First-principles data

Compound & System & Functional & r(Ti–Cl) [Å] & Length of the shortest Ti–OH bond [Å] & Greatest titanium–oxygen distance to coordinated OH⁻ [Å] \\
\hline
aqueous [TiCl(OH)4]⁻ & trigonal bipyramidal, singlet & B3LYP-D4/C-PCM with no outer waters & 2.628 & 1.839 & 1.864 \\